Relaxed structures from a DFT study of the reaction RuF5* → RuF4* + F* on Ru/Si-terminated CsCl-type RuSi(110) precovered with 10.3 F per nm²

They can include metastable forms and reference structures, such as a clean host or a free molecule. Learned potentials proposed many of the starting structures, and made any amorphous part.

A slab (F10Ru32Si32), relaxed in rev-vdW-DF2 with the first 32 atoms held:
74
Lattice="10.1525 0 0 -3.3842 9.5719 0 0 0 22.5" pbc="T T F"
Ru 0.846 1.196 6
Si 3.384 1.196 6
Ru 5.922 1.196 6
Si 8.46 1.196 6
Si 0 3.59 6
Ru 2.538 3.59 6
Si 5.076 3.59 6
Ru 7.614 3.59 6
Ru -0.846 5.982 6
Si 1.692 5.982 6
Ru 4.23 5.982 6
Si 6.768 5.982 6
Si -1.692 8.375 6
Ru 0.846 8.375 6
Si 3.384 8.375 6
Ru 5.922 8.375 6
Si 0 0 8.072
Ru 2.538 0 8.072
Si 5.076 0 8.072
Ru 7.614 0 8.072
Ru -0.846 2.393 8.072
Si 1.692 2.393 8.072
Ru 4.23 2.393 8.072
Si 6.768 2.393 8.072
Si -1.692 4.786 8.072
Ru 0.846 4.786 8.072
Si 3.384 4.786 8.072
Ru 5.922 4.786 8.072
Ru -2.538 7.179 8.072
Si 0 7.179 8.072
Ru 2.538 7.179 8.072
Si 5.076 7.179 8.072
Ru 5.918 1.202 9.956
Ru 7.665 3.638 10.023
Ru -0.864 6.007 10.033
Ru 4.238 5.989 10.003
Ru 0.852 1.184 10.064
Ru 2.565 3.61 10.086
Si 5.082 3.576 10.107
Si -1.662 8.345 10.124
Ru 0.873 8.408 10.067
Ru 5.944 8.414 10.066
Si 8.414 1.28 10.209
Si 0.074 3.558 10.187
Si 1.649 6.046 10.212
Si 6.705 6.029 10.225
Si 3.449 8.396 10.16
Si 3.339 1.209 10.272
Ru 0.77 4.874 12.032
Ru 2.732 7.16 11.989
Si 10.001 0.027 12.134
Ru 7.42 0.203 12.069
Ru 4.434 2.296 12.141
Ru -0.832 2.474 12.117
Ru 5.942 4.659 12.107
Si 8.417 4.851 12.083
Ru -0.922 9.424 12.147
Ru -2.516 7.211 12.226
Si 1.583 9.408 12.401
Si 3.502 4.596 12.471
Si 6.919 2.519 12.93
Si 2.554 1.791 13.525
F 1.125 2.649 13.643
Si 5.838 6.512 13.61
F 4.437 7.433 13.643
F 0.47 6.481 13.723
F 2.943 4.727 14.027
F 1.636 8.932 13.979
Si -1.098 6.945 14.11
F 7.069 2.48 14.545
F 2.86 1.61 15.079
F -1.437 5.727 15.101
F -0.871 8.207 15.069
F 5.977 6.289 15.185
